Calculated properties

| compound | symmetry | case | functional | result |
|---|---|---|---|---|
| Sr2Au4Ga3Al | P-4m2 | - | r²SCAN | unit-cell parameter a 4.487 Å; c lattice constant 10.58 Å |
| TiV3S8 | Immm | - | MACE-MPA-0 (machine-learned potential) | highest Γ-point phonon frequency of the simulation cell 366.4 1/cm |
| monoclinic ZnPt20Ag15 | Cm | - | r²SCAN | D(E) averaged from about 0.4 eV below to about 0.4 eV above E_F 0.740 states/eV per atom |
| MgGa2Te4 | I-4 | Sb substituting for Te, 1 in 20 | r²SCAN | calculated largest gap near E_F 1.425 eV; calculated energy of the lowest unoccupied state relative to the highest occupied state 0.000 eV |